DFT results

Task: estimate the DFT (r2SCAN) result for ordered TiGa1.5Al0.5 [I-4m2].
Answer: ΔHf -0.48 eV atom⁻¹